Computed values

* hexagonal lanthanum fluoroselenide (LaSeF) [No. 194], (10-10)-oriented surface: r2SCAN valence band maximum below the vacuum level 5.2 eV
* triclinic Ga8Ta7MoF48 [No. 1]: r2SCAN (remark: the magnetic order is undecided) magnetic moment per atom 0.0 μ_B/atom
* cubic Li2PdAl [No. 216]: PBEsol magnetic moment per atom 0.0 μ_B/atom
* Li3YN2 [Ia-3], (111) surface: r2SCAN valence band maximum below the vacuum level 2.4 eV
* triclinic FeGe15Te8Se8 [No. 1]: r2SCAN bulk modulus K 29 GPa
* monoclinic Sc3In2Te6 [No. 12], carbon interstitial (C_i): r2SCAN C–host binding energy for a single guest atom -2.91 eV, ΔV on adding one C atom -5.8 Å³, total magnetic moment of the cell with one extra C atom relative to the pristine cell 0.00 Bohr magnetons
* orthorhombic Th2Co2Tl [No. 65]: r²SCAN+rVV10 formation energy per atom -0.2 eV atom⁻¹
* Ta3Au2N [P4132]: r2SCAN crystal density 17.68 g/cm3, signed distance to the hull of all other phases (positive above) 29 meV atom⁻¹, crystal binding energy relative to isolated atoms 6.45 eV atom⁻¹, density of states at the Fermi level 0.70 per eV per atom
* tetragonal Cu16SbP15N32 [No. 82]: r²SCANh formation energy per atom -0.2 eV atom⁻¹
* (0001)-oriented rhombohedral W6Fe7 surface [No. 166]: RPBE adsorption energy of COOH calculated with the RPBE functional -1.77 eV, adsorption energy of HCOO calculated with the RPBE functional -2.14 eV, E_ads(COOH) − E_ads(HCOO) (RPBE) 0.368 eV
* (0001)-oriented L11 NiCu surface [No. 166]: r²SCAN+rVV10 surface energy σ 2.2 J/m^2
* tetragonal dicopper antimonide (Cu2Sb) [No. 129], (001)-oriented surface: RPA, on RPBE's structures RPA adsorption energy of CO -0.40 eV
* triclinic Nd2As4O9 [No. 2]: the study of doping limits (r²SCAN, against HSE06's band edges) n-type doping limit below the CBM 1.54 eV
* tetragonal BaSnSb2 [No. 140]: r²SCAN+rVV10 bulk modulus K 36 GPa
* monoclinic mercurous perrhenate (HgReO4) [No. 14]: an optimally tuned hybrid with spin-orbit coupling calculated VBM–CBM gap 4.7 eV
* monoclinic Be2Si2SbP3 [No. 5]: HSE06 calculated VBM–CBM gap 1.4 eV
* PrMg3Ni [Cmmm]: r2SCAN volume per atom 22 Å^3/atom
* monoclinic monocalcium gallate (CaGa2O4) [No. 14], copper-on-gallium substitution (CuGa): the study of a defect (r²SCAN, against HSE06's band edges) defect formation enthalpy at mid-gap EF under the growth conditions most favourable to the defect 1.48 eV
* triclinic In8Ru(PF6)7F6 [No. 2]: HSE06 calculated VBM–CBM gap 1.4 eV
* monoclinic SrLaMnTaO6 [No. 7]: HSE06 calculated direct band gap 4.01 eV
* monoclinic iron(III) arsenate: HSE06, on the structure from r²SCAN+rVV10 high-frequency dielectric constant 3.74
* Nb [Pm-3n], (310) surface: r2SCAN surface energy σ 2.2 J/m^2 [experiment: Nb (Im-3m): mean surface energy 2.1 J/m² (high temperature, near melting point)]
* B19 WIr [Pmma]: r2SCAN crystal density 21.02 g/cm3, signed distance to the hull of all other phases (positive above) -26 meV atom⁻¹, crystal binding energy relative to isolated atoms 7.84 eV atom⁻¹, density of states at the Fermi level 0.59 per eV per atom
* HfTe [P4/nmm]: r2SCAN formation energy per atom -0.8 eV atom⁻¹